Simulation summary

zircon (ZrSiO4), V_Zr center, total magnetization (μB): 0 for q = 0, 1 for q = -1, metastable minimum for q = -1 / r2SCAN (remark: the spin is unsure; one charge is never the lowest (negative U)) / generalised configuration coordinate offset ΔQ between the 0 and -1 charge states: 4.44 amu^½ Å / maximum displacement of any atom between the q = 0 and q = -1 geometries: 0.55 Å
4H-SiC (P63mc), N_i-S_C, at a hexagonal (h) C lattice site, total spin moment 1 μB in the 0 charge state and 0 μB in the -1 charge state, a metastable rather than ground state in the -1 charge state / HSE06 (remark: one charge is never the lowest (negative U); one charge would lose its carrier to a band) / generalised configuration coordinate offset ΔQ between the 0 and -1 charge states: 1.00 amu^½ Å / maximum displacement of any atom between the q = 0 and q = -1 geometries: 0.13 Å
cubic diamond (C), Mg_C-Ge_C, spin-polarized, total moment 0 μB at charge state 0 and 1 μB at charge state -1 / DD-r2SCAN (remark: it has rearranged away from the named sites) / generalised configuration coordinate offset ΔQ between the 0 and -1 charge states: 2.08 amu^½ Å / maximum displacement of any atom between the q = 0 and q = -1 geometries: 0.36 Å
hexagonal La2O3 (P-3m1), Ti on La's site, net spin 1 μB at charge 0 and 0 μB at charge -1, in a metastable form at charge 0 / HSE06 (remark: the spin is unsure) / generalised configuration coordinate offset ΔQ between the 0 and -1 charge states: 7.51 amu^½ Å / maximum displacement of any atom between the q = 0 and q = -1 geometries: 0.68 Å
alpha-Al2O3 (R-3c), La_Al center, spin-polarized, total moment 2 μB at charge state +2 and 1 μB at charge state +1 / HISS / generalised configuration coordinate offset ΔQ between the +2 and +1 charge states: 2.20 amu^½ Å / maximum displacement of any atom between the q = +2 and q = +1 geometries: 0.21 Å
monoclinic Ga2O3, V_Ga-F_O, 4 O around the Ga site (mean 1.84 Å) and 3 Ga around the O site (mean 1.91 Å), M = 3 μ_B for charge +1, 2 μ_B for charge 0, charge +1 in its metastable form / HSE06 / generalised configuration coordinate offset ΔQ between the +1 and 0 charge states: 2.69 amu^½ Å / maximum displacement of any atom between the q = +1 and q = 0 geometries: 0.23 Å
Ge, P_Ge-C_Ge, spin-polarized, total moment 1 μB at charge state 0 and 0 μB at charge state -1 / HSE06 (remark: the pair isn't bound at some charges) / generalised configuration coordinate offset ΔQ between the 0 and -1 charge states: 1.51 amu^½ Å / maximum displacement of any atom between the q = 0 and q = -1 geometries: 0.15 Å
diamond cubic Si (Fd-3m), Al on Si's site next to interstitial O, net spin 0 μB at charge +1 and 1 μB at charge 0 / DD-r2SCAN (remark: one charge is never the lowest (negative U)) / generalised configuration coordinate offset ΔQ between the +1 and 0 charge states: 6.43 amu^½ Å / maximum displacement of any atom between the q = +1 and q = 0 geometries: 0.64 Å
zinc-blende GaP (F-43m), Ti on Ga's site, net spin 1 μB at charge 0 and 2 μB at charge -1 / DD-r2SCAN / generalised configuration coordinate offset ΔQ between the 0 and -1 charge states: 1.02 amu^½ Å / maximum displacement of any atom between the q = 0 and q = -1 geometries: 0.03 Å
c-BN, H_i center, total magnetization (μB): 1 for q = 0, 0 for q = -1, metastable minimum for q = 0 / r2SCAN / generalised configuration coordinate offset ΔQ between the 0 and -1 charge states: 1.33 amu^½ Å / maximum displacement of any atom between the q = 0 and q = -1 geometries: 0.37 Å
cubic Y2O3 (Ia-3), Zn_Y center, Y site, CN = 6 (O), d_avg = 2.28 Å, M = 1 μB (q = -2), 0 μB (q = -3) / r2SCAN (remark: it has rearranged away from the named sites; one charge is never the lowest (negative U)) / generalised configuration coordinate offset ΔQ between the -2 and -3 charge states: 3.55 amu^½ Å / maximum displacement of any atom between the q = -2 and q = -3 geometries: 0.54 Å
near-interfacial nitrogen vacancy in the HfO2/GaN(0001) system, 6.2 Å deep in GaN from interface 2, the N-polar (000-1) face of GaN in contact with HfO2, 4-fold Ga coordinated / HSE06 (remark: one site in one model; this method missed its lab check; includes rebonding) / mass-weighted structural difference between the equilibrium geometries in charge states +3 and +1: 9.1 amu^½ Å
near-interfacial O_i defect in an a-Hf0.5Zr0.5O2/a-SiO2 stack, within amorphous Hf0.5Zr0.5O2, 1.2 Å off interface 1, attached to 3 Zr in charge state q = +1, to 3 Zr in charge state q = -2 / HSE06 (remark: one site in one model; a metastable level; includes a wider rearrangement of the stack; the defect moves or rebonds away from this site; not converged with the cell's size; this method missed its lab check; includes rebonding) / mass-weighted structural difference between the equilibrium geometries in charge states 0 and -1: 6.2 amu^½ Å
β-Si3N4, Ti_Si-Mg_Si, total magnetization (μB): 0 for q = 0, 1 for q = -1, metastable minimum for q = -1 / HISS / generalised configuration coordinate offset ΔQ between the 0 and -1 charge states: 3.67 amu^½ Å / maximum displacement of any atom between the q = 0 and q = -1 geometries: 0.66 Å
rutile (TiO2), Os_Ti center, spin-polarized, total moment 0 μB at charge state +4 and 1 μB at charge state +3 / r2SCAN (remark: an unsure charge correction; depends on the cell's size) / generalised configuration coordinate offset ΔQ between the +4 and +3 charge states: 1.16 amu^½ Å / maximum displacement of any atom between the q = +4 and q = +3 geometries: 0.08 Å
monoclinic HfO2, N_i-Ti_Hf, spin-polarized, total moment 1 μB at charge state +2 and 0 μB at charge state +1 / HSE06 / generalised configuration coordinate offset ΔQ between the +2 and +1 charge states: 3.39 amu^½ Å / maximum displacement of any atom between the q = +2 and q = +1 geometries: 0.51 Å
near-interfacial B_i defect in an a-SiO2/a-InGaZnO4 stack, within amorphous SiO2, 0.6 Å off interface 2, attached to 3 O in charge state q = +3, to 3 O in charge state q = +1 / HSE06 (remark: one site in one model; a metastable level; not converged with the cell's size; this method missed its lab check; includes rebonding) / mass-weighted structural difference between the equilibrium geometries in charge states +2 and +1: 19.5 amu^½ Å
an As vacancy near the interface of Al2O3 on In0.5Ga0.5As(110), 9.1 Å into the In0.5Ga0.5As from interface 2, the lower (110) face of In0.5Ga0.5As against Al2O3, at a site bonded to 2 Ga + 2 In / HSE06 (remark: one site in one model; one charge is only metastable; the defect moves or rebonds away from this site; this method missed its lab check; includes rebonding) / mass-weighted structural difference between the equilibrium geometries in charge states -2 and -3: 5.6 amu^½ Å
zinc-blende SiGe, V_Ge-P_Si, alloy with ordered site occupancy, spin-only moment 0 μ_B at charge state -1, 1 μ_B at charge state -2 / DD-r2SCAN (remark: the same atoms are lower as another defect) / generalised configuration coordinate offset ΔQ between the -1 and -2 charge states: 2.66 amu^½ Å / maximum displacement of any atom between the q = -1 and q = -2 geometries: 0.24 Å
near-interfacial oxygen vacancy in the HfSiO4/Si(001) system, HfSiO4/Si(001) interface 1 (upper Si face), 5.6 Å into the a-HfSiO4, site coordinated by 1 Hf and 1 Si / HSE06 (remark: one site in one model; one charge is only metastable; not converged with the cell's size; a lower structure may be missing; this method missed its lab check; includes rebonding) / mass-weighted structural difference between the equilibrium geometries in charge states +2 and 0: 22.3 amu^½ Å
near-interfacial F_i defect in an a-Al2O3/a-InGaZnO4 stack, located 6.3 Å inside the amorphous InGaZnO4 layer from interface 2, coordinated by 2 In at charge +1 and by 2 In + 1 Zn at charge -1 / HSE06 (remark: one site in one model; includes a wider rearrangement of the stack; involves a charge at which the stack's own anions bond to each other; the defect moves or rebonds away from this site; not converged with the cell's size; its depth differs with its charge; this method missed its lab check; includes rebonding) / mass-weighted structural difference between the equilibrium geometries in charge states +1 and -1: 27.2 amu^½ Å
ZnO, V_Zn-V_O, spin-polarized, total moment 1 μB at charge state +1 and 0 μB at charge state 0 / HISS / generalised configuration coordinate offset ΔQ between the +1 and 0 charge states: 2.83 amu^½ Å / maximum displacement of any atom between the q = +1 and q = 0 geometries: 0.18 Å
GaAs, V_As-Zn_Ga, total magnetization (μB): 1 for q = +1, 0 for q = 0, metastable minimum for q = 0 / DD-r2SCAN (remark: one charge is never the lowest (negative U)) / generalised configuration coordinate offset ΔQ between the +1 and 0 charge states: 9.32 amu^½ Å / maximum displacement of any atom between the q = +1 and q = 0 geometries: 0.85 Å
ZnGaInO4 (P2/m), V_Ga-Zn_Ga, no cation disorder, net spin moment 0 μB in charge state -2 and 1 μB in charge state -3, charge state -2 being a metastable configuration / DD-r2SCAN (remark: one charge is never the lowest (negative U); may be a broken-symmetry spin state; the pair isn't bound at some charges) / generalised configuration coordinate offset ΔQ between the -2 and -3 charge states: 4.52 amu^½ Å / maximum displacement of any atom between the q = -2 and q = -3 geometries: 0.32 Å
MgO, Os_Mg center, spin-polarized, total moment 3 μB at charge state +3 and 2 μB at charge state +2 / HSE06 / generalised configuration coordinate offset ΔQ between the +3 and +2 charge states: 1.04 amu^½ Å / maximum displacement of any atom between the q = +3 and q = +2 geometries: 0.09 Å
interstitial H near the interface of HfO2 on Ga-terminated GaAs(001), 0.7 Å into the amorphous HfO2 from interface 2, the lower cation-terminated (001) face of GaAs against HfO2, bonded to 1 O at charge +1, bonded to 1 O at charge -1 / HSE06 (remark: one site in one model; a metastable level; the H stays a proton, with its electrons on the stack's own atoms; this method missed its lab check; includes rebonding) / mass-weighted structural difference between the equilibrium geometries in charge states 0 and -1: 17.6 amu^½ Å
interstitial H near the SiO2/Ge(001) interface, 5.6 Å inside a-SiO2 from interface 2, coordinated by 1 O (q = +1) or 1 Si (q = -1) / HSE06 (remark: one site in one model; a metastable level; this method missed its lab check; includes rebonding) / mass-weighted structural difference between the equilibrium geometries in charge states 0 and -1: 9.4 amu^½ Å
near-interfacial H_i defect in an a-HfO2/a-In2O3 stack, 0.9 Å inside a-In2O3 from interface 1, coordinated by 1 O (q = +1) or 1 In (q = -1) / HSE06 (remark: one site in one model; one charge is only metastable; its depth differs with its charge; this method missed its lab check; includes rebonding) / mass-weighted structural difference between the equilibrium geometries in charge states +1 and -1: 17.3 amu^½ Å
bixbyite In2O3 (Ia-3), Br_O center, spin-polarized, total moment 0 μB at charge state +3 and 1 μB at charge state +2 / HSE06 / generalised configuration coordinate offset ΔQ between the +3 and +2 charge states: 5.54 amu^½ Å / maximum displacement of any atom between the q = +3 and q = +2 geometries: 0.34 Å
wurtzite AlN (P63mc), interstitial N, net spin 1 μB at charge +2 and 2 μB at charge +1 / r2SCAN (remark: one charge would lose its carrier to a band) / generalised configuration coordinate offset ΔQ between the +2 and +1 charge states: 1.69 amu^½ Å / maximum displacement of any atom between the q = +2 and q = +1 geometries: 0.24 Å
wurtzite GaN (P63mc), P on N's site next to interstitial Ga, net spin 1 μB at charge +2 and 0 μB at charge +1 / HSE06 (remark: one charge is never the lowest (negative U)) / generalised configuration coordinate offset ΔQ between the +2 and +1 charge states: 4.14 amu^½ Å / maximum displacement of any atom between the q = +2 and q = +1 geometries: 0.46 Å
interstitial H atom near the interface of In0.5Ga0.5P strained in-plane to GaAs(001), distance 0.4 Å into GaAs from interface 1, bonding: 1 P at q = +1, 1 Ga at q = -1 / HSE06 (remark: one site in one model; its depth differs with its charge; this method missed its lab check; includes rebonding) / mass-weighted structural difference between the equilibrium geometries in charge states +1 and -1: 10.0 amu^½ Å